When Hf12Sn3NbO32 [P1, no. 1] is calculated with r²SCAN (remark: the magnetic order is undecided), the maximum local magnetic moment is 0.43 μ_B, the magnetization is 0.02 T and the energy of the lowest non-ferromagnetic order relative to the ferromagnetic state is 0.0 meV per magnetic atom.
When rhombohedral BiFeO3 [R3c, no. 161] is calculated with HSE06, the calculated bandgap energy is 3.45 eV.